First-principles data

Compound, Case, Functional, Remark, Result
gaseous CO, name: carbon monoxide, binary-encounter-Bethe (BEB) theory on G0W0 levels//ωB97X-D3(BJ), not checked against measurements, Maxwellian electron-impact ionization rate coefficient at T_e = 2 eV 9e-18 m³/s; Maxwellian electron-impact ionization rate coefficient at T_e = 3 eV 1.5e-16 m³/s; Maxwellian electron-impact ionization rate coefficient at T_e = 5 eV 1.6e-15 m³/s; Maxwellian electron-impact ionization rate coefficient at T_e = 10 eV 1.3e-14 m³/s
unpassivated germanium (100) in the p(2×2) tilted-dimer structure, "surface Ge atom (bonded to 3 Ge, and to Se of the adsorbate; 0.4 Å below the adsorbate-free surface's top heavy atom) beside reacted H2Se (split into HSe (on Ge) and H (on Ge)), adsorbed at an areal density of 0.78/nm²", r²SCAN+rVV10, other products may be lower, d_min(Ge–Ge) 2.46 angstrom; longest Ge–Ge bond length 2.59 angstrom; bond length between surface Ge and adsorbate Se 2.39 angstrom